Computed values

trigonal BaScAu₂Sb₂ (P3̄m1, No. 164) by r²SCAN+rVV10 => resistivity times mean free path along worst axis 148 ×10⁻¹⁶ Ω m²
monoclinic Sc₂Nb₂C₃ (C2/m, No. 12) by r2SCAN => field gradient Vzz (Sc) -2.29 ×10²¹ V/m², field gradient's asymmetry (Sc) 0.50, quadrupole coupling size (Sc) 12.2 MHz, highest NQR line (Sc) 2.54 MHz, field gradient Vzz (Nb) 8.44 ×10²¹ V/m², field gradient's asymmetry (Nb) 0.17